First-principles data

Compound, Symmetry, System, Method, Remark, Result
Pt2GeSi, P21/m, -, optB88-vdW, -, enthalpy of formation -0.48 eV per atom
NiAs-type CrSb, P63/mmc, "(11-20) surface, 6.0 Å film", PBE, -, WF 4.48 eV
ilmenite NiTiO3, R-3, "(0001) surface, 13.8 Å film", PBEsol+U, -, largest on-site spin moment 1.702 Bohr magnetons
SnGe7, Amm2, "neutral Sn vacancy, 32-atom cell", GFN1-xTB (tight binding), -, N(E) within ~0.4 eV of EF 0.247 states/eV per atom
zinc-blende InSb, F-43m, "(110) surface, 11.7 Å film", PBEsol, doubtful: it includes the strain energy of another functional's geometry, surface formation energy 0.43 J/m²
SnZrSSe₃, #156, "Br_S, 1 of 4 replaced", LDA, -, substitution energy E_sub -0.17 eV
zirconium carbosulfide MAX phase, #194, "Hf_Zr, 1 of 16 replaced", r2SCAN, -, substitution energy E_sub 0.09 eV
(001) CoFe₂O₃ surface, #139, 12.6-Å-thick slab, PBE, doubtful: it includes the strain energy of another functional's geometry, surface formation energy 0.49 J/m²
(112̄0) CuCo surface, #187, 7.4-Å-thick slab, r2SCAN, -, WF 4.48 eV
ordered Sc₀.₅Al₀.₂₅Ga₀.₂₅N, #8, -, PBEsol, doubtful: it includes the strain energy of another functional's geometry, energy relative to the composition-weighted average of ScAlN₂ and ScGaN₂ in their C2/m forms 2.713 meV per atom
(112̄0) magnesium germanium nitride surface, #156, 9.6-Å-thick slab, SevenNet-0 (machine-learned potential), -, surface formation energy 1.02 J/m²
ordered TiSi₀.₈₇₅Ge₀.₁₂₅, #12, "Ga_Si (site 3 of 4), 1 of 14 replaced", PET-MAD-S 1.6 (machine-learned potential), -, substitution energy E_sub 0.04 eV